Computed values

compound, symmetry, system, method, formation energy E_f [eV]
Hf3Ti3C2N4, "Cm, no. 8", "neutral missing C atom (next to 2 Hf and 4 Ti), 36-atom cell, from the pure elements", MACE-MPA-0 (machine-learned potential), 1.78
Mo4S7Se, "P3m1, no. 156", "neutral missing Se atom, 48-atom cell, from the pure elements", PET-OMat-S+D3(BJ) (machine-learned potential), 2.84